{"compound": "Ga₂Zr", "space_group": "I4₁/amd", "method": "r²SCAN", "mean Bader charge (Zr) [e]": 1.25, "mean Bader charge (Ga) [e]": -0.62}
{"compound": "Li5AlO4", "space_group": "Pmmn", "method": "r²SCAN", "bulk modulus [GPa]": 88}